DFT results

hydroxylated anatase TiO2(001) surface (4.7 terminal OH/nm²), Cl atom (bonded to 2 F, and to O of the surface) of intact adsorbed ClF3, coverage 0.78 per nm² by r²SCAN on r²SCAN+rVV10 geometries (remark: the real surface's full reconstruction is left out; partly dissociated, with a bond stretched by over 18%) => net Bader charge of the chlorine atom in the ground state 1.13 e
bare (100) face of TiN, Cl atom (bonded to W) of intact adsorbed WCl5, coverage 0.86 per nm² by r²SCAN on r²SCAN+rVV10 geometries (remark: a charge-transfer final state, so the main line may lie higher; may include a change of magnetic state) => Cl Bader charge (core-hole state, incl. hole charge) 0.02 e, extra electrons in the adsorbate's Bader volumes with the core hole relative to the ground state (overestimate of charge transfer) 0.82
fluorinated α-Al2O3(1-102) bearing 8.2 terminal F and 8.2 bridging F per nm², Cl atom (in Cl3Hf; bonded to Hf; one of 3 alike) of reacted HfCl4 (split into Cl3Hf (on F) and Cl (on Al)), coverage 0.82 per nm² by r²SCAN on r²SCAN+rVV10 geometries (remark: the surface is metastable, as it has a lower form; other products may be lower) => net Bader charge of the chlorine atom in the ground state -0.54 e, Cl Bader charge (core-hole state, incl. hole charge) 0.14 e, extra electrons in the adsorbate's Bader volumes with the core hole relative to the ground state (overestimate of charge transfer) 0.09, spread of initial-state Cl 2p3/2 binding-energy shifts over like sites (maximum minus minimum) 0.33 eV
adsorbate-free (100) surface of Si0.5Ge0.5 with p(2×2)-ordered tilted dimers, Cl atom (bonded to Mo, and to Si of the surface) of intact adsorbed MoO2Cl2, coverage 0.82 per nm² by r²SCAN on r²SCAN+rVV10 geometries (remark: one random arrangement of the alloy; at best metastable, as a reacted form is lower; less sure, as electrons probably drifted into a level that the hole pulls down) => Cl Bader charge (core-hole state, incl. hole charge) -0.04 e, extra electrons in the adsorbate's Bader volumes with the core hole relative to the ground state (overestimate of charge transfer) 0.33
hydroxylated monoclinic ZrO2(001) surface (7.5 bridging OH/nm²), Cl atom (bonded to Zr of the surface; accepting an H bond from O) of reacted SiMe3Cl (split into C3H9Si (on O) and Cl (on Zr)), coverage 0.93 per nm² by r²SCAN on r²SCAN+rVV10 geometries (remark: other products may be lower) => net Bader charge of the chlorine atom in the ground state -0.73 e, Cl Bader charge (core-hole state, incl. hole charge) 0.02 e, extra electrons in the adsorbate's Bader volumes with the core hole relative to the ground state (overestimate of charge transfer) 0.21
bare θ-TaN(0001), ending in Ta, Cl atom (in Cl2Mo; bonded to Mo, and to 3 Ta of the surface) of reacted MoCl5 (split into Cl2Mo (on Ta) and 3 × Cl (on Ta)), coverage 1.12 per nm² by r²SCAN on r²SCAN+rVV10 geometries (remark: the surface is metastable, as it has a lower form; other products may be lower) => net Bader charge of the chlorine atom in the ground state -0.71 e, Cl Bader charge (core-hole state, incl. hole charge) -0.23 e, extra electrons in the adsorbate's Bader volumes with the core hole relative to the ground state (overestimate of charge transfer) 0.69
pristine cobalt (0001) substrate, Cl atom (bonded to 3 Co of the surface) of the adsorbed product of the step MoO2Cl2 → MoO2Cl* + Cl*, coverage 1.19 per nm² by r²SCAN on r²SCAN+rVV10 geometries (remark: the product may have lower forms) => net Bader charge of the chlorine atom in the ground state -0.54 e, Cl Bader charge (core-hole state, incl. hole charge) -0.04 e, extra electrons in the adsorbate's Bader volumes with the core hole relative to the ground state (overestimate of charge transfer) 0.57
pristine rhodium (111) substrate, Cl atom (bonded to W, and to 2 Rh of the surface; Cl-W 2.89 Å, Cl-surface Rh 2.43 to 2.45 Å) of intact adsorbed WOCl4, coverage 1.01 per nm² by r²SCAN on r²SCAN+rVV10 geometries (remark: partly dissociated, with a bond stretched by over 18%; at best metastable, as a reacted form is lower) => net Bader charge of the chlorine atom in the ground state -0.47 e, Cl Bader charge (core-hole state, incl. hole charge) -0.02 e, extra electrons in the adsorbate's Bader volumes with the core hole relative to the ground state (overestimate of charge transfer) 0.67
m-HfO2(001) between two Ti3AlC(001) contacts, added Cl atom (bonded to 1 Ti at 2.43 Å and 3 Hf at 2.43 to 2.95 Å; 2.2 Å into the monoclinic HfO2(001) from the electrode's outer plane) at Cl on O's site (2.2 Å into the monoclinic HfO2(001) from the electrode's outer plane) in a stack by DFT (r2SCAN) (remark: one small model of the interface; the stack's own moments are left out) => ground-state net Bader charge on the chlorine atom -0.95 e, electron accumulation on the atom upon its core ionization, counted over bands within approx. 1 eV of the Fermi level 0.02
bare Pd(111), Cl atom (bonded to Hf) of intact adsorbed HfCl4, coverage 0.95 per nm² by r²SCAN on r²SCAN+rVV10 geometries => net Bader charge of the chlorine atom in the ground state -0.59 e
an extra Cl atom in amorphous Ta75Si25, in one cell, at the most stable site, with nearby atoms Ta 2.39, Ta 2.44, Ta 2.51, Ta 2.51, Ta 2.60, Ta 2.80 Å away by DFT (r2SCAN) (remark: a most stable site has a host atom moved to another place, and a lower one may have been missed; a learned potential made the glass) => atoms-in-molecules (AIM) net charge on the Cl atom -0.97 e, approximate V̄_Cl per atom 16.9 Å³, maximum host-atom displacement (Ta atom) 2.08 Å
4H-silicon carbide in P63mc, No. 186, Cl_C–Be_Si pair, 4H polytype, charge -1, on the Si site with 4 C at 1.88 to 1.89 Å and the C site with 4 Si at 1.88 to 1.90 Å, atom: Cl with 3 Si at 2.20 to 2.64 Å and 1 Be at 2.22 Å, part of the defect by DFT (r2SCAN) => net Bader charge on Cl in the ground state -0.91 e
Si(111) with a full monolayer of OH in on-top sites, Cl atom (no bond to the surface; accepting 3 H bonds from O) of reacted ZrCl4 (split into Cl3Zr (on O) and Cl (with no bond to the surface)), coverage 0.87 per nm² by r²SCAN on r²SCAN+rVV10 geometries (remark: an idealized termination; other products may be lower) => net Bader charge of the chlorine atom in the ground state -0.69 e, Cl Bader charge (core-hole state, incl. hole charge) 0.06 e, extra electrons in the adsorbate's Bader volumes with the core hole relative to the ground state (overestimate of charge transfer) 0.21
pristine aluminum (111) substrate, Cl atom (bonded to Si, and to Al of the surface; one of 2 alike) of intact adsorbed SiHCl3, coverage 0.91 per nm² by r²SCAN on r²SCAN+rVV10 geometries (remark: partly dissociated, with a bond stretched by over 18%; at best metastable, as a reacted form is lower) => net Bader charge of the chlorine atom in the ground state -0.80 e, Cl Bader charge (core-hole state, incl. hole charge) -0.13 e, extra electrons in the adsorbate's Bader volumes with the core hole relative to the ground state (overestimate of charge transfer) 0.42
pristine p(2×2)-reconstructed Ge(100) with buckled dimers, Cl atom (in Cl3Zr; bonded to Zr, and to Ge of the surface) of the adsorbed product of the step ZrCl4 → ZrCl3* + Cl*, coverage 0.78 per nm² by r²SCAN on r²SCAN+rVV10 geometries (remark: the product may have lower forms) => net Bader charge of the chlorine atom in the ground state -0.60 e, Cl Bader charge (core-hole state, incl. hole charge) 0.01 e, extra electrons in the adsorbate's Bader volumes with the core hole relative to the ground state (overestimate of charge transfer) 0.35
hydroxyl-covered monoclinic HfO2(-111) with OH densities of 2.3 nm⁻² (terminal) and 2.3 nm⁻² (bridging), Cl atom (bonded to Hf of the surface; accepting an H bond from O) of reacted SiMeCl3 (split into CH3Cl2Si (on Hf and O) and Cl (on Hf)), coverage 0.76 per nm² by r²SCAN on r²SCAN+rVV10 geometries (remark: other products may be lower) => net Bader charge of the chlorine atom in the ground state -0.70 e, Cl Bader charge (core-hole state, incl. hole charge) 0.05 e, extra electrons in the adsorbate's Bader volumes with the core hole relative to the ground state (overestimate of charge transfer) 0.22